DFT results

Q: What does rev-vdW-DF2//r2SCAN+rVV10 give for the removal of one surface atom as SiCl(g) on Si(100)-(2×1):H (one H on each dimer atom) with 1.7 H per nm² replaced by Cl (1.18 nm² surface cell) (remark: not checked against measurements; an upper bound)?
A: The removal energy (at the easiest site found, with any ligands taken from the surface) is 5.78 eV.

Task: estimate the HSE06//r2SCAN+rVV10 result for the removal of one surface atom as SiCl4(g) on rearranged form of α-cristobalite SiO2(101) with NH2, after replacing 4.9 NH2 per nm² by Cl (1.63 nm² cell) (remark: not checked against measurements; an upper bound; the surface is metastable, as it has a lower form).
Answer: removal energy (at the easiest site found, with any ligands taken from the surface) 12.77 eV

Q: What does HSE06//r2SCAN+rVV10 give for the removal of one surface atom as SiO(g) on 4H-SiC(0001), with one H on each top Si atom, after adsorbing 6.1 O per nm² (0.98 nm² surface cell) (remark: not checked against measurements; a rebuilt layer, which a real surface needn't reach; an upper bound; on the hexagonally stacked one of this polytype's two terraces; this coverage is unstable against its neighbours, or a lower structure was missed)?
A: The removal energy (at the easiest site found, with any ligands taken from the surface) is 9.50 eV.

Q: What does RPBE//r2SCAN+rVV10 give for the removal of one surface atom as SiO(g) on (2×1)-reconstructed Si0.5Ge0.5(100) surface with every dimer atom capped by a single H, after adsorbing 1.6 × 10¹⁴ O atoms/cm² (1.23 nm² surface cell) (remark: not checked against measurements; a rebuilt layer, which a real surface needn't reach; an upper bound; one random arrangement of the alloy)?
A: The removal energy (at the easiest site found, with any ligands taken from the surface) is 3.20 eV.